- ordered AgAl₀.₅Ga₀.₅Te₂ (space group I-4): PW91 electron band mass 0.07 m_e
- InGa3S4 (space group P3m1), Cl substituting for S (site 3 of 4), 1 in 16: rev-vdW-DF2 substitution energy E_sub 0.4 eV
- ordered InGa₀.₅Al₀.₅O₃ (space group P-6m2), neutral Al_In center, 30-atom simulation cell, with respect to the elemental phases: PBEsol (remark: doubtful) E_f -3.1 eV
- B1 Hf1 N1 Ti1 (space group R3m), Bi_Hf center, 1 out of 7: MACE-MPA-0 (machine-learned potential) substitution energy E_sub 5.6 eV